Compound  Symmetry  System  Functional  Surface energy [J/m2]
SiB6CP6  R3m  (11-20) surface  r²SCAN+rVV10  2.3
orthorhombic MgZn₂Be₃S₆ (magnesium zinc beryllium sulfide)  #33  (1 0 0) surface  r²SCAN  0.6